Computed values

Within GGA-PBEsol, a (11$\bar{2}$0) slab of GdRbO$_2$ [R$\bar{3}$m] (thickness t = 3.5 Å) is found to have an ionization energy of 3.25 eV.

Sn5GeSe6 [C2/m] was studied in BEEF-vdW (remark: doubtful: it includes the strain energy of another functional's geometry), where its formation enthalpy equals -0.39 eV/atom.

An Ag atom occupying a Sn lattice site in a sheet of tin monoselenide (1 in every 18 substituted) was studied in GGA-PBEsol, where its lattice parameter along the a axis equals 4.190 angstrom, its height difference Δz between the highest and lowest atoms equals 3.400 angstrom, its avg. dopant–NN distance (5 neighbors) equals 2.824 angstrom and its areal strain based on area per atom equals -1.992 %.

In$_3$Ag$_7$ [C2/m] was studied in WC, where its density of states N(E) averaged over approximately E$_F$ ± 0.2 eV equals 0.274 states/eV per atom.

half-Heusler BiNiHo was studied in CHGNet 0.3.0 (machine-learned potential), where its average volume per atom equals 22.6 Å³/atom.

Within r²SCANh, W substituting for In in chalcopyrite AgInS2 [I-42d] (1 in 8) (remark: doubtful: the moment doesn't fit the electron count, so bands are partly filled on this k-mesh) is found to have a calculated width of the largest electronic gap close to E$_F$ of 0.749 eV, a calculated energy separation between the highest filled and lowest empty states of 0.000 eV, a total spin moment m$_s$ of the cell of 1.25 μ_B and a maximum spin magnetic moment on a single atom of 0.853 μ_B. As measured, undoped AgInS2 (chalcopyrite, I-42d) has a band gap of 1.9 eV (298 K, low-temperature form).

A (0001) film of TaRh3 (about 11 Å thick) was studied in SOGGA, where its density of states N(E) averaged over approximately E$_F$ ± 0.2 eV equals 0.960 states/eV per atom.

Within GGA-PBEsol, a (001) slab of orthorhombic rhodium germanide (thickness t = 12.9 Å) is found to have a work function of 4.63 eV.

A (100) slab of Pb$_6$MgS$_7$ [C2/m] (thickness t = 12.9 Å) was studied in LAK, where its ionization energy equals 4.73 eV.

Within HSE, a (010) slab of Hg$_3$S$_2$Se [Cmc2$_1$] (thickness t = 7.3 Å) is found to have a calculated minimum direct band gap of 1.510 eV.

A Sb atom occupying a Ge lattice site in YMgGe [I4/mmm] (1 in every 10 substituted) was studied in r²SCAN+SOC (remark: doubtful: it includes the strain energy of another functional's geometry), where its energy of substitution equals -0.53 eV.

Within evGW0@r²SCAN, Sn substituting for Si in InSiTe3 [P-31m] (1 in 6) is found to have a calculated width of the largest electronic gap close to E$_F$ of 0.965 eV and a calculated energy separation between the highest filled and lowest empty states of 0.965 eV.

A (001)-cut slab of CdCa$_2$O$_3$ (≈10-Å-thick layer, film plane {110} in the underlying cubic frame) was studied in HSEsol, where its ionization energy equals 4.21 eV.

Within GGA-PBEsol, a (010) slab of InAuSr [Pnma] (thickness t = 7.1 Å) is found to have a work function of 3.29 eV.

A (010) slab of InZr$_4$Sc [Cmmm] (thickness t = 14.1 Å) was studied in r²SCAN, where its surface energy equals 1.98 J/m2.

Within r²SCAN, a Ca atom occupying a Na lattice site in HfAg$_3$NaS$_4$ [P$\bar{4}$3m] (1 in every 4 substituted) is found to have an energy of substitution of -0.07 eV.

A neutral Ga vacancy defect (6-fold site) in Ga$_3$In$_3$Se$_8$ [R$\bar{3}$m] (28-atom cell, chemical potentials of the pure elements) was studied in GGA-PBEsol, where its formation energy equals 0.07 eV.

A (11$\bar{2}$0) slab of RbSbTe$_2$ [R3m] (thickness t = 4.4 Å) was studied in HISS, where its calculated minimum direct band gap equals 2.475 eV.

Within GGA-PBEsol, AgK$_2$Rb$_3$Sb$_2$ [R$\bar{3}$m] (remark: doubtful) is found to have a ⟨ε$_∞$⟩ of 6.917 and a zero-frequency electronic refractive index (directional average) of 2.630.

β-NaS [P63/mmc] was studied in RS-DDH, where its calculated band-gap energy equals 3.03 eV.

Within HSE, Al$_8$Cu$_3$Ag$_2$ [Cmmm] is found to have a density of states N(E) averaged over approximately E$_F$ ± 0.4 eV of 0.224 states/eV per atom.

A neutral Mg-on-Ag antisite in BaMg2Ag4 [I4/mmm] (28-atom cell) was studied in GGA-PBEsol, where its density of states N(E) averaged over approximately E$_F$ ± 0.4 eV equals 0.400 states/eV per atom.

A Si atom occupying an As lattice site in B1 indium(III) arsenide (3.7% Si-doped) was studied in r²SCAN (remark: doubtful: the k-mesh, or the interpolation on it, may be too coarse), where its avg. dopant–NN distance (6 neighbors) equals 2.839 angstrom.

A neutral Al-on-Ag antisite (site 3 of 4) in Ag4Al7 [P1] (33-atom cell, Al-rich) was studied in r²SCAN, where its formation energy equals 0.16 eV.

A Mo atom occupying a Re lattice site in ReNaF$_6$ [Fm$\bar{3}$m] (1 in every 4 substituted) was studied in r²SCAN, where its total spin moment m$_s$ of the cell equals 7 μ_B.

Nb$_2$YLaO$_8$ [I$\bar{4}$] was studied in LAK (remark: doubtful: it includes the strain energy of another functional's geometry), where its E$_{mix}$ (ref. LaNbO$_4$ and YNbO$_4$, both I41/a) equals 14.31 meV per atom.

Within v2-sregTM, a Sb atom occupying a P lattice site (next to 2 Sc and 4 Zr) in ZrScP$_2$ [P4/mmm] (1 in every 16 substituted) is found to have a density of states N(E) averaged over approximately E$_F$ ± 0.4 eV of 0.336 states/eV per atom.

MnNa$_2$Br$_2$Cl$_2$ [Pmm2] was studied in HLE16 (remark: doubtful), where its electron effective mass equals 5.01 m_e.

Within BLYP+D3(BJ), a (001) slab of silver selenate [Fddd] (thickness t = 15.7 Å) (remark: doubtful: it includes the strain energy of another functional's geometry) is found to have a surface energy of 0.69 J/m2.

B substituting for O in YCu6O8 [Fm-3m] (1 in 32) was studied in SevenNet-l3i5 (machine-learned potential), where its energy of substitution equals -1.33 eV.

Within r²SCAN, Zr2Fe3Rh [P63/mmc] is found to have a density of states N(E) averaged over approximately E$_F$ ± 0.4 eV of 1.010 states/eV per atom and a maximum spin magnetic moment on a single atom of 2.743 μ_B.

ScLi$_2$SbS$_4$ [P2/m] was studied in TM, where its calculated band-gap energy equals 1.04 eV.